Calculated properties

MnCoTi2O6 [R3] was studied in PBEsol (remark: not the ground state), where its density equals 5.270 g/cm³, its mean distance to the nearest neighbour equals 1.929 Å, its lattice constant a equals 4.890 Å, its lattice constant c equals 13.95 Å and its mean distance from the Co site to its 6 nearest neighbours equals 2.062 Å.

Within rVV10, NbW3Se8 [P-6m2] (+3% (0001) biaxial strain) is found to have a lowest optical phonon at the zone centre (negative if imaginary) of 13.24 cm⁻¹.